DFT results

Calculations on the initial uptake of bis(ethylcyclopentadienyl)ruthenium after the inhibitor benzaldehyde (100 Pa; a layer with a one-molecule gap in each cell wherever it stays) on adsorbate-free Ru(0001) against model SiOCH (methylated a-SiO2, 2.8 Si-bound CH3 and 1.4 OH per square nanometre) (precursor supplied at 10 Pa) with transition-state theory on r2SCAN+rVV10 (no better than guessing on published processes) (remark: this method missed its lab check on sticking probabilities; first steps on ideal surfaces, not a film's selectivity; one patch of a glass that a learned potential made; the limits are for a further step that takes 1 s or no time; the slab may have a lower form; this approach missed its lab check on selectivity; uptake on Ru(0001) may be too high; uptake on SiOCH is rough) yield a lower bound on the orders of magnitude by which uptake is faster on Ru(0001) than on SiOCH at 150 °C of 18.8 and a maximum log10 ratio of uptake rates, Ru(0001) over SiOCH, at 150 °C (upper bound) of 22.8.